DFT results

Crystal	Symmetry	Case	Functional	Remark	Result
fluorinated monoclinic HfO2(001) with a bridging-F coverage of 7.6 nm⁻²	-	recoil ejection of HfF2 from the surface, one trajectory at a recoil energy of 15.49 eV, collective outward-normal kick to HfF2 including bridging ligands, 4 Hf-O and 2 F-Hf surface bonds, Hf 1.13 Å below the highest atom, 1.06 nm² cell, 0 K, departing species defined as the kicked atoms and any ligands hanging on them, excluding any that split off	r2SCAN molecular dynamics	may be off, as the trajectory didn't conserve energy well	restoring force acting on the outgoing fragment, t = 171.31 fs 1.57 eV/Å; restoring force acting on the outgoing fragment, t = 219.21 fs 1.18 eV/Å; restoring force acting on the outgoing fragment, t = 284.89 fs 2.26 eV/Å
a free-standing (100) film of 12 cation layers cut from α-PbO2-type (Pbcn) GeO2	-	indexed on a 4.3 × 5.3 × 4.8 Å cell, bare	one-shot HSE06 on r2SCAN+rVV10 orbitals and geometries	not checked against measurements; the k-mesh can miss a band edge	electron affinity from the bulk CBM, averaged over both surfaces 6.15 eV
H-covered Ge(111) with one adatom bound to each topmost Ge	-	etch step (*Ge)GeCl3 → *GeCl + GeCl2(g) (GeCl2 leaving), A_cell = 1.25 nm²	RPBE//r2SCAN+rVV10	not checked against measurements	energy change to the adsorbed products prior to desorption 0.24 eV
aqueous [WOCl(OH)4]²⁻	-	octahedral, doublet	ωB97M-V/SMD//B3LYP-D4 with 12 explicit outer waters	-	summed IAO partial charge of the outer waters -0.56 e
monoclinic Ga2O3	-	complex formed by Li substituting for Ga and H at an interstitial site, at the Ga site with 4 O neighbors (average distance 1.84 Å), spin moment 1 μB in the 0 charge state and 0 μB in the -1 charge state	HSE06	such energies were too low in their lab check	vertical photoluminescence energy for electron capture at charge 0 1.50 eV; vertical optical ionization energy, electron to the conduction band, initial charge state -1 3.91 eV
α-quartz SiO2	P3221, #154	complex formed by Mg substituting for Si and N substituting for O, ground-state configuration in each charge state	DD-r2SCAN	the supercell may bias an open shell's anisotropy; not checked against measurements	slope of the defect formation energy versus biaxial strain in the (001) plane (tensile positive) for charge state 0 125 meV/%; strain derivative of the defect formation energy for uniaxial stress along [100] (tensile strain positive), charge state 0, minimum over defect orientations -85 meV/%; strain sensitivity of the defect formation energy under [100] uniaxial tensile stress, signed maximum over orientations (q = 0) 188 meV/%
reaction Al(EtCp)(CH3)2* → Al(CH3)2* + (EtCp)* on Al-terminated Ni2Al3(10-11)	-	-	rev-vdW-DF2	-	dTS(Al-C), breaking bond 2.60 Å; abs(ν_imag) at the TS, rigid slab 51 cm⁻¹; net Bader charge on the adsorbate in the activated complex -1.85 e; zero-point energy contribution to the forward activation barrier -0.01 eV
Pd adatom on freestanding monolayer 1T-SnSe2	-	-	HSE06	the adatom has sunk in, nearly as a split interstitial; such values missed their lab check	(+1/0) thermodynamic transition level above the valence band edge 0.45 eV; (+1/0) thermodynamic transition level below the conduction band edge 1.07 eV; position of the +1/0 defect transition level relative to E_vac -6.12 eV
hydroxylated hexagonal La2O3(0001) (10.0 OH/nm²)	-	In atom (in C2H6In; bonded to 2 C, and to 2 O of the surface) of the adsorbed product of the step O-H* + InMe3 → O-InMe2* + CH4, θ = 0.83 nm⁻²	r2SCAN on r2SCAN+rVV10 geometries	one of several forms of this termination; the surface is metastable, as it has a lower form; the product may have lower forms	Q_Bader of In (ground state) 1.43 e
In-Zn-O in the amorphous phase (In:Zn at. ratio 1:5)	-	O atom (bonded to 2 In and 2 Zn; 3.89 Å from the defect) at interstitial H (charge -1; as H on metal; nearest metals Zn at 1.7 Å, Zn at 1.7 Å, Zn at 2.1 Å, Zn at 2.6 Å and In at 3.1 Å)	r²SCAN	such values missed their lab check; a learned potential made the glass; usually not the lowest form at this charge	C_Q (e²qQ/h) of ¹⁷O -3.29 MHz; quadrupolar asymmetry parameter ηQ 0.10
excess Ti atom in non-crystalline Si2N2O	-	defect charge +3, EF at mid-gap, mean over cells (lowest-energy site in each)	HSE06 on r2SCAN geometries	not checked against measurements; a learned potential made the glass; the guest binds to a flaw of the glass in some cells	incorporation energy relative to an isolated Ti atom -2.15 eV
NH2/H-terminated AlN(10-10) (one NH2 on each surface Al, one H on each surface N)	-	band of the Al-N stretch of NH2 bonded to Al (the higher in wavenumber of 2 such; one mode per cell) at the reacting site before the step N-H* + HfCl4 → N-HfCl3* + HCl, 0.9 nm² per periodic cell	r2SCAN+rVV10	less sure, as it couples to atoms that were held	participation of the named motion in the band 79 %
bare 4H-SiC(11-20)	-	Si atom (in Cl3Si; bonded to 3 Cl, and to C of the surface) of reacted SiCl4 (split into Cl3Si (on C and Si) and Cl (on Si)), coverage 0.93 per nm²	r2SCAN on r2SCAN+rVV10 geometries	other products may be lower; less sure, as electrons probably drifted into a level that the hole pulls down	q_Bader(Si) with the core hole (hole charge included) 2.01 e; Bader electrons gained by the adsorbate upon core-hole creation (overestimates the charge transfer) 0.83
reaction RuF5* + H* → RuF4* + HF* on Ru/Si-terminated CsCl-type RuSi(110) precovered with 10.3 H per nm²	-	slab cell with a surface area of 0.97 nm²	rev-vdW-DF2	this method missed its lab check on clean surfaces' barriers; the layer rearranges into a higher form than its reference, and a lower one may exist; it may split as it lands; an adsorbed state may be short-lived; the barrier may be far too high, as the path may not begin at the reactant's lowest pose; the surface itself rearranges; a lower path, on which other bonds change too, may exist	reaction barrier referenced to the separately adsorbed reactants 2.40 eV
MoS2 monolayer	-	one impact of a neutral 75 eV Ar atom, 0° incidence, targeted 0.1 Å from the highest atom, which is S, passing 0.10 Å from S level with the top and 1.73 Å from Mo 1.6 Å under the top, 0 K slab	PBEsol on r2SCAN geometries	not checked against measurements; a longer run might end differently; one trajectory, not a mean	net energy change of the relaxed slab plus any departed species at rest, relative to the pristine slab and the free projectile 6.39 eV
monolayer HfSSe on monolayer ZrS2, Se-Hf-S from the bottom, in the stacking halfway between AbC AcB and AbC BaC	-	atomic planes listed from the bottom, A/B/C for anions, layers strained to share one in-plane unit cell	RPA@PBEsol on r2SCAN+rVV10 geometries	not checked against measurements; sensitive to the layer spacing, which this method didn't relax	relative stacking energy (AbC AcB set to zero) 20.82 meV per unit cell